Formula	Space group	Case	measured	Theory	Remark	Result
ordered BaRh2GaAs0.5P0.5	Amm2, No. 38	-	-	HISS+SOC	-	volume 20.7 Å³/atom
SrGeSeO6	P312	-	-	SevenNet-l3i5 (machine-learned potential)	-	elastic constant C44 39.64 GPa; Poisson's ratio (Hill average) 0.292; longitudinal speed of sound in a polycrystal 5.979 km/s; transverse speed of sound in a polycrystal 3.240 km/s; elastic Debye temperature 456.5 K
orthorhombic PtSi	Pnma, No. 62	uniaxially strained by +1% along [001]	-	MACE-MPA-0 (machine-learned potential)	without LO-TO splitting	highest zone-center phonon frequency 368 cm-1
BiNbO4	I41/a, No. 88	-	BiNbO4 (phase not stated): band gap = 2.6 eV	HISS	-	calculated band gap 4.70 eV